Within r2SCAN+rVV10//rev-vdW-DF2, atomic Br adlayer on W(110) (surface cell area 1.14 nm²) is found to have a mean reaction energy per adsorbate for forming the adlayer from Br₂(g), at 8.8 nm⁻² of -2.48 eV and a mean reaction energy per adsorbate for forming the adlayer from Br₂(g), at 10.5 nm⁻² of -2.20 eV.
Within RPBE//rev-vdW-DF2, an adlayer of CHC on Si-terminated Mo3Si(110) (1.35 nm² cell) (remark: not checked against measurements; the surface itself rearranges; at best metastable in rev-vdW-DF2; a forced packing, past saturation) is found to have an average formation energy per adsorbate with respect to CH₄ and H₂ gases, 12.6 adsorbates/nm² of 4.36 eV and an average formation energy per adsorbate with respect to CH₄ and H₂ gases, 13.3 adsorbates/nm² of 4.83 eV.
Within RPBE//rev-vdW-DF2, a CH adsorbate layer on the Al-terminated (110) surface of γ-TiAl (surface cell area 1.37 nm²) (remark: not checked against measurements) is found to have an average formation energy per adsorbate with respect to CH₄ and H₂ gases, 0.7 adsorbates/nm² of 1.13 eV, an average formation energy per adsorbate with respect to CH₄ and H₂ gases, 2.2 adsorbates/nm² of 1.11 eV, an average formation energy per adsorbate with respect to CH₄ and H₂ gases, 4.4 adsorbates/nm² of 1.26 eV and an average formation energy per adsorbate with respect to CH₄ and H₂ gases, 6.6 adsorbates/nm² of 1.48 eV.
a layer of I adatoms on the N-terminated ε-TaN(101̄1) surface (surface cell area 1.12 nm²) was studied in RPBE//rev-vdW-DF2 (remark: not checked against measurements), where its mean reaction energy per adsorbate for forming the adlayer from I2(g), at 0.9 nm⁻² equals -2.20 eV, its mean reaction energy per adsorbate for forming the adlayer from I2(g), at 1.8 nm⁻² equals -2.21 eV, its mean reaction energy per adsorbate for forming the adlayer from I2(g), at 2.7 nm⁻² equals -2.20 eV, its mean reaction energy per adsorbate for forming the adlayer from I2(g), at 3.6 nm⁻² equals -2.21 eV, its mean reaction energy per adsorbate for forming the adlayer from I2(g), at 4.5 nm⁻² equals -1.87 eV and its mean reaction energy per adsorbate for forming the adlayer from I2(g), at 5.4 nm⁻² equals -1.61 eV.
an adlayer of atomic F on Si-terminated C49-TiSi2(021) (axes a < c < b) (1.36 nm² cell) was studied in optB88-vdW//rev-vdW-DF2 (remark: not checked against measurements), where its mean reaction energy per adsorbate for forming the adlayer from F₂(g), at 0.7 nm⁻² equals -4.08 eV, its mean reaction energy per adsorbate for forming the adlayer from F₂(g), at 2.2 nm⁻² equals -4.05 eV and its mean reaction energy per adsorbate for forming the adlayer from F₂(g), at 3.7 nm⁻² equals -4.04 eV.
Within rev-vdW-DF2, an atomic hydrogen overlayer on ZrSi₂(021) (Si termination, c < a < b) (surface cell area 0.92 nm²) (remark: not checked against measurements) is found to have a mean reaction energy per adsorbate for forming the adlayer from H₂(g), at 1.1 nm⁻² of -0.56 eV, a mean reaction energy per adsorbate for forming the adlayer from H₂(g), at 4.4 nm⁻² of -0.41 eV, a mean reaction energy per adsorbate for forming the adlayer from H₂(g), at 6.6 nm⁻² of -0.30 eV, a mean reaction energy per adsorbate for forming the adlayer from H₂(g), at 8.7 nm⁻² of -0.24 eV, a mean reaction energy per adsorbate for forming the adlayer from H₂(g), at 13.1 nm⁻² of -0.19 eV and a mean reaction energy per adsorbate for forming the adlayer from H₂(g), at 17.5 nm⁻² of -0.13 eV.
atomic chlorine adsorbed as a layer on Co/Si-terminated CoSi₂(110) (surface cell area 1.21 nm²) was studied in r2SCAN+rVV10//rev-vdW-DF2 (remark: not checked against measurements), where its mean reaction energy per adsorbate for forming the adlayer from Cl₂(g), at 10.7 nm⁻² equals -1.92 eV and its mean reaction energy per adsorbate for forming the adlayer from Cl₂(g), at 13.2 nm⁻² equals -1.48 eV.
Within RPBE//rev-vdW-DF2, CH₃O/Mo(321) (surface cell area 1.11 nm²) (remark: the surface itself rearranges; a forced packing, past saturation) is found to have an average formation energy per adsorbate at a coverage of 16.2 nm⁻², relative to gas-phase CH₄, H₂O and H₂ of 2.18 eV.
Within r2SCAN+rVV10//rev-vdW-DF2, an adlayer of MeCp on Ir(111) (1.03 nm² cell) (remark: not checked against measurements; a forced packing, past saturation) is found to have an average formation energy per adsorbate with respect to CH₄ and H₂ gases, 3.9 adsorbates/nm² of 5.94 eV.
Within r2SCAN+rVV10//rev-vdW-DF2, an adlayer of atomic Si on Si-terminated TiSi(210) (axes b < c < a) (0.97 nm² cell) (remark: not checked against measurements) is found to have an average formation energy per adsorbate with respect to SiH₄ and H₂ gases, 1.0 adsorbates/nm² of 0.13 eV, an average formation energy per adsorbate with respect to SiH₄ and H₂ gases, 14.4 adsorbates/nm² of -0.19 eV, an average formation energy per adsorbate with respect to SiH₄ and H₂ gases, 15.4 adsorbates/nm² of -0.15 eV and an average formation energy per adsorbate with respect to SiH₄ and H₂ gases, 16.4 adsorbates/nm² of -0.09 eV.
O overlayer of adatoms on Si-terminated NbSi₂(101̄2) (surface cell area 1.53 nm²) was studied in optB88-vdW//rev-vdW-DF2 (remark: not checked against measurements; the surface itself rearranges), where its mean reaction energy per adsorbate for forming the adlayer from O₂(g), at 2.0 nm⁻² equals -3.98 eV, its mean reaction energy per adsorbate for forming the adlayer from O₂(g), at 5.9 nm⁻² equals -3.91 eV, its mean reaction energy per adsorbate for forming the adlayer from O₂(g), at 7.8 nm⁻² equals -3.89 eV, its mean reaction energy per adsorbate for forming the adlayer from O₂(g), at 11.7 nm⁻² equals -3.88 eV, its mean reaction energy per adsorbate for forming the adlayer from O₂(g), at 13.7 nm⁻² equals -3.86 eV and its mean reaction energy per adsorbate for forming the adlayer from O₂(g), at 15.6 nm⁻² equals -3.85 eV.
Within RPBE//rev-vdW-DF2, atomic Al adlayer on Co(0001) (surface cell area 0.85 nm²) (remark: not checked against measurements) is found to have an integral formation energy per adsorbate at 1.2 nm⁻², Al(s) reference of 0.01 eV, an integral formation energy per adsorbate at 9.4 nm⁻², Al(s) reference of -0.51 eV, an integral formation energy per adsorbate at 11.8 nm⁻², Al(s) reference of -0.54 eV, an integral formation energy per adsorbate at 14.1 nm⁻², Al(s) reference of -0.53 eV, an integral formation energy per adsorbate at 15.3 nm⁻², Al(s) reference of -0.50 eV and an integral formation energy per adsorbate at 18.8 nm⁻², Al(s) reference of -0.13 eV.
Within r2SCAN+rVV10//rev-vdW-DF2, an adlayer of Me-amd on Co/Si-terminated CoSi(100) (1.17 nm² cell, Me-amd: N,N'-dimethylacetamidinate) (remark: not checked against measurements; a forced packing, past saturation; the slab's lower magnetic state isn't used) is found to have an average formation energy per adsorbate at a coverage of 4.3 nm⁻², relative to gas-phase CH₄, NH₃ and H₂ of 3.85 eV.
Within r2SCAN+rVV10//rev-vdW-DF2, CH₃CH(CH₂)CH₃/RhAl(110), Al/Rh-terminated surface (surface cell area 1.01 nm²) (remark: not checked against measurements) is found to have an average formation energy per adsorbate with respect to CH₄ and H₂ gases, 1.0 adsorbates/nm² of 2.52 eV, an average formation energy per adsorbate with respect to CH₄ and H₂ gases, 3.0 adsorbates/nm² of 2.48 eV, an average formation energy per adsorbate with respect to CH₄ and H₂ gases, 4.0 adsorbates/nm² of 2.46 eV, an average formation energy per adsorbate with respect to CH₄ and H₂ gases, 4.9 adsorbates/nm² of 2.74 eV and an average formation energy per adsorbate with respect to CH₄ and H₂ gases, 5.9 adsorbates/nm² of 3.25 eV.
atomic Cl adlayer on Ni(111) (surface cell area 0.85 nm²) was studied in rev-vdW-DF2 (remark: not checked against measurements; lies above a mixture of thinner and denser layers in rev-vdW-DF2), where its mean reaction energy per adsorbate for forming the adlayer from Cl₂(g), at 11.8 nm⁻² equals -1.30 eV.
Within rev-vdW-DF2, CH₃C-covered Sc/Si-terminated ScSi(010) (c < a < b setting) (surface cell area 1.16 nm²) (remark: not checked against measurements) is found to have an average formation energy per adsorbate with respect to CH₄ and H₂ gases, 6.0 adsorbates/nm² of 1.97 eV, an average formation energy per adsorbate with respect to CH₄ and H₂ gases, 6.9 adsorbates/nm² of 2.02 eV, an average formation energy per adsorbate with respect to CH₄ and H₂ gases, 7.7 adsorbates/nm² of 2.10 eV and an average formation energy per adsorbate with respect to CH₄ and H₂ gases, 8.6 adsorbates/nm² of 2.21 eV.
Within RPBE//rev-vdW-DF2, atomic nitrogen adsorbed as a layer on Al/Co-terminated CoAl(110) (surface cell area 0.91 nm²) (remark: not checked against measurements; the program warned about an electronic state) is found to have a mean reaction energy per adsorbate for forming the adlayer from N₂(g), at 4.4 nm⁻² of -0.01 eV and a mean reaction energy per adsorbate for forming the adlayer from N₂(g), at 6.6 nm⁻² of 0.10 eV.
Within optB88-vdW//rev-vdW-DF2, an adlayer of CN on the Al termination of Al₃Ta(110) (surface cell area 1.4 nm²) (remark: not checked against measurements; the surface itself rearranges; may be far too high, as forms that rebuild the surface were set aside) is found to have an average formation energy per adsorbate at a coverage of 7.2 nm⁻², relative to gas-phase CH₄, NH₃ and H₂ of 1.95 eV.
an adlayer of atomic H on Rh(211) (1.07 nm² cell) was studied in r2SCAN+rVV10//rev-vdW-DF2 (remark: the slab's lower magnetic state isn't used), where its mean reaction energy per adsorbate for forming the adlayer from H₂(g), at 0.9 nm⁻² equals -0.68 eV, its mean reaction energy per adsorbate for forming the adlayer from H₂(g), at 5.6 nm⁻² equals -0.68 eV, its mean reaction energy per adsorbate for forming the adlayer from H₂(g), at 9.4 nm⁻² equals -0.62 eV, its mean reaction energy per adsorbate for forming the adlayer from H₂(g), at 11.2 nm⁻² equals -0.61 eV, its mean reaction energy per adsorbate for forming the adlayer from H₂(g), at 13.1 nm⁻² equals -0.60 eV and its mean reaction energy per adsorbate for forming the adlayer from H₂(g), at 16.9 nm⁻² equals -0.59 eV.
Within r2SCAN+rVV10//rev-vdW-DF2, H overlayer of adatoms on Si-terminated Mo₅Si₃(110) (surface cell area 1.01 nm²) (remark: not checked against measurements) is found to have a mean reaction energy per adsorbate for forming the adlayer from H₂(g), at 1.0 nm⁻² of -0.61 eV, a mean reaction energy per adsorbate for forming the adlayer from H₂(g), at 4.0 nm⁻² of -0.50 eV, a mean reaction energy per adsorbate for forming the adlayer from H₂(g), at 6.0 nm⁻² of -0.41 eV, a mean reaction energy per adsorbate for forming the adlayer from H₂(g), at 8.0 nm⁻² of -0.36 eV, a mean reaction energy per adsorbate for forming the adlayer from H₂(g), at 9.9 nm⁻² of -0.31 eV and a mean reaction energy per adsorbate for forming the adlayer from H₂(g), at 11.9 nm⁻² of -0.27 eV.
atomic chlorine adsorbed as a layer on Al/Ir-terminated IrAl(110) (surface cell area 1.02 nm²) was studied in rev-vdW-DF2 (remark: not checked against measurements; lies above a mixture of thinner and denser layers in rev-vdW-DF2), where its mean reaction energy per adsorbate for forming the adlayer from Cl₂(g), at 10.8 nm⁻² equals -1.49 eV.
CH₃CH(CH₂)CH₃ on Al-terminated theta-CuAl₂(001) (surface cell area 1.46 nm²) was studied in RPBE//rev-vdW-DF2 (remark: not checked against measurements; the surface itself rearranges), where its average formation energy per adsorbate with respect to CH₄ and H₂ gases, 3.4 adsorbates/nm² equals 3.11 eV, its average formation energy per adsorbate with respect to CH₄ and H₂ gases, 4.1 adsorbates/nm² equals 3.21 eV, its average formation energy per adsorbate with respect to CH₄ and H₂ gases, 4.8 adsorbates/nm² equals 3.58 eV and its average formation energy per adsorbate with respect to CH₄ and H₂ gases, 5.5 adsorbates/nm² equals 3.93 eV.
Within r2SCAN+rVV10//rev-vdW-DF2, an adlayer of NH on Al/Ru-terminated RuAl(110) (1.01 nm² cell) (remark: not checked against measurements; the slab's lower magnetic state isn't used) is found to have an average formation energy per adsorbate with respect to NH₃ and H₂ gases, 12.8 adsorbates/nm² of -0.18 eV.
Within optB88-vdW//rev-vdW-DF2, Si* on Si-terminated TaSi₂(101̄2) (surface cell area 1.53 nm²) (remark: not checked against measurements; the surface itself rearranges) is found to have an average formation energy per adsorbate with respect to SiH₄ and H₂ gases, 11.8 adsorbates/nm² of -0.06 eV.